Computed values

AlGaIn₆N₈ (Pm) (-1.5% biaxial strain in the (001) plane) was studied in PBE, where its atomic volume equals 14.5 Å3/atom.
AlGaIn₂O₆ (P-6m2) (+3% uniaxial strain along [0001]) was studied in HSE06@PBE, where its calculated smallest direct gap equals 3.363 eV.
MoN₄TiV₂ (P3m1) (P3m1 order with 9% unlike pairs) was studied in PBE, where its calculated band gap equals 0.00 eV.
A two-dimensional crystal of S₂Zr (+1.5% uniaxial strain along a shortest lattice vector) was studied in PET-MAD-S 1.6 (machine-learned potential), where its lowest q = 0 optical phonon frequency ν_opt (minus sign if imaginary) equals 159.7 cm-1.
Within PBE, Au₃Pd (Pmmn) is found to have an atomic volume of 17.5 Å3/atom.
Within PBE, Co₄HfSi₄Zr (C2/m) (-1% biaxial strain in the (100) plane) is found to have an atomic volume of 13.3 Å3/atom.
Within r2SCAN, zinc-blende CSi (remark: doubtful: it includes the strain energy of another functional's geometry) is found to have a ΔE relative to P63mc (form 1) of -0.01 meV per atom.
Within PBE, WMo (Cmmm) (-2.4% biaxial strain in the (001) plane) is found to have a longest Mo–X distance (X = first-shell neighbor) of 2.763 Å and an ε_zz (z normal to the (001) plane) of 2.230 %.